tantalum(IV) carbide (TaC) (space group Fm-3m, cubic), Sn diffusion via vacancies, replacing tantalum, with a tantalum-site vacancy as its partner | DFT (r2SCAN) (remark: not checked against measurements; activation energies built on it missed their lab check) | 3D migration barrier: 5.18 eV | highest saddle-point energy for solute jumps, relative to the most stable solute–vacancy pair: 1.90 eV
gallium mononitride (GaN), complex of a B-on-Ga substitution and a Cd-on-Ga substitution, charge 0, spin 1/2, about C1 symmetry, nucleus: Ga with 4 N at 1.91 to 2.04 Å, 2.04 Å from the atom with the most spin | r2SCAN on HSE06 geometries (remark: the isotropic part lacks core polarization; in a test radical the isotropic part was over 25% off the all-electron value) | isotropic hyperfine parameter a(⁶⁹Ga): -76.0 MHz | b(⁶⁹Ga) (axial hf term, A∥ = a + 2b): -1.80 MHz
F on O's site in amorphous InGaZnO4 (cooled at 3 K/ps), at an O site originally bonded to Ga at 1.88 Å, Zn at 2.02 Å, Zn at 2.10 Å, In at 2.29 Å | HISS (remark: a learned potential made the glass; not checked against measurements; one site in one model) | Fermi level, counted upwards from the conduction band minimum, at which the ion takes two electrons and parts into a neutral O vacancy and a distant ion (charge +1): 0.63 eV
B at the coincidence interface of Rh(111) with O-terminated α-quartz SiO2(0001), one solute atom per 0.81 nm², matched at 13:4 surface cells, rotated by 13.9°, SiO2 strained by -1.5% and -1.5% | DFT-PBEsol (remark: the same calculation in r2SCAN missed its lab check; an idealized interface, with no sites tried inside the SiO2; a lower, rearranged form isn't counted; the fracture surfaces are metastable; the bare oxygen-rich face may have a lower form) | solute-induced change in the work of separation per solute atom in the Rice-Wang model, solute on the Rh side after fracture (negative = embrittling): 1.26 eV
elementary step SiH<sub>2</sub>I<sub>2</sub>* → SiHI<sub>2</sub>* + H* on the Si termination of tetragonal MoSi<sub>2</sub>(112) at 5.6 nm⁻² I precoverage, lateral cell area: 1.24 nm² | optB88-vdW//rev-vdW-DF2 (remark: not checked against measurements; the surface itself rearranges; the layer rearranges into a higher form than its reference, and a lower one may exist; the search may have missed a lower arrangement of the layer) | Δ<sub>r</sub>E for separately adsorbed species: 0.32 eV
hydroxylated m-HfO<sub>2</sub>(-111) surface (OH coverage: 2.3 nm⁻² terminal, 2.3 nm⁻² bridging), band of the bend of OH bonded to two Hf (the highest in wavenumber of 3 such; 2 modes per cell) at the reacting site before the step O-H* + HfCp2Cl2 → O-Hf(C5H5)2Cl* + HCl, A<sub>cell</sub> = 1.3 nm² | rev-vdW-DF2 (remark: such values missed their lab check in r2SCAN+rVV10; other bonds also changed, which the equation doesn't show) | intensity-weighted band center in the harmonic approximation: 809 cm-1
amorphous Al2O3 with 7.2 OH per nm², surface O atom (bonded to Al, and to N of the adsorbate; 0.5 Å below the adsorbate-free surface's top heavy atom) beside reacted atomic N (turned into NH (with H from the slab, on O)), coverage 0.90 per nm² | r2SCAN on r2SCAN+rVV10 geometries (remark: one small patch, and a learned potential made the glass; the surface is metastable, as it has a lower form; other products may be lower) | ground-state Bader charge of O: -0.85 e | Bader atomic charge q(O) in the core-hole final state, hole charge counted: -0.48 e | m<sub>spin</sub> at the O site (ground state): 0.25 Bohr magnetons | site-resolved O spin moment after core-hole creation: 0.08 Bohr magnetons
Fe5 adsorbed on clean wurtzite ZnO(10-10), lowest-lying isomer found, unreacted with the support | DFT-PBEsol (remark: the same calculation in r2SCAN+rVV10 missed its lab check) | E<sub>b</sub>/n relative to isolated adatoms (positive = attractive): 1.35 eV | single-atom removal energy, referenced to an isolated adatom on the surface: 2.00 eV | E<sub>form</sub> per atom (vs. bulk metal): 1.74 eV | average energy per atom needed to remove all atoms of the cluster from the surface to vacuum as free atoms: 3.91 eV